First-principles data

Ir2Si (Fm-3m, No. 225) / DFT (LDA) / density of states within about 0.4 eV of the Fermi level 0.784 states/eV per atom
Ir7Cd (Immm) / DFT-HSE06 / density of states within about 0.4 eV of the Fermi level 0.612 states/eV per atom
Mg14MnBi (P-6m2, No. 187), Cd replacing Mg (Cd_Mg) (next to 2 Bi and 10 Mg), 1/42 substitution / HSE12s / density of states within about 0.4 eV of the Fermi level 0.380 states/eV per atom / spin polarisation near the Fermi level -10.76 % / net spin moment of the cell 13.88 μB / largest spin moment on one atom 4.786 μB
Mg2InBi (P4/mmm, No. 123), Si replacing Bi (Si_Bi), 1/8 substitution / r²SCAN+SOC / density of states within about 0.4 eV of the Fermi level 0.350 states/eV per atom
Cr2AgSe4 (I4_1/amd, No. 141), Cd replacing Ag (Cd_Ag), 1/4 substitution / DFT-r2SCAN / density of states within about 0.4 eV of the Fermi level 0.323 states/eV per atom / spin polarisation near the Fermi level 43.91 % / net spin moment of the cell 21.96 μB / largest spin moment on one atom 3.142 μB
Ti2VS4Te2 (C2/m, No. 12) / rev-vdW-DF2 / density of states within about 0.4 eV of the Fermi level 0.590 states/eV per atom / spin polarisation near the Fermi level 16.44 % / largest spin moment on one atom 1.390 μB
FeTi2Si2 (C2/m, No. 12), Sb replacing Si (Sb_Si) (next to 3 Fe, 1 Si and 5 Ti), 1/12 substitution / r²SCAN+SOC (remark: doubtful: the average over energy may be far from the value at the Fermi level itself, and can even change the other way) / density of states within about 0.4 eV of the Fermi level 0.607 states/eV per atom
MgPt2Ga (P4/mmm, No. 123), neutral Pt vacancy (V_Pt), 32 atoms/cell / r²SCAN+SOC / density of states within about 0.4 eV of the Fermi level 0.268 states/eV per atom
Ba2WAlO6 (Fm-3m) / DFT-r2SCAN / density of states within about 0.4 eV of the Fermi level 0.460 states/eV per atom
Y2ZnGa3 (P3m1, No. 156), neutral Y vacancy (V_Y) (site 1 of 2), 24 atoms/cell / DFT-PBEsol (remark: doubtful: it relaxed to a cell whose proportions differ from the given one's by over 8%) / density of states within about 0.4 eV of the Fermi level 0.323 states/eV per atom
TiNb2Ru4Al (R-3m, No. 166), neutral Nb on the Ti site (Nb_Ti), 32 atoms/cell / r²SCAN+SOC / density of states within about 0.4 eV of the Fermi level 0.591 states/eV per atom
TiFe4Zn (F-43m, No. 216) / optB86b-vdW (remark: doubtful) / density of states within about 0.4 eV of the Fermi level 0.867 states/eV per atom / spin polarisation near the Fermi level -7.15 % / largest spin moment on one atom 1.711 μB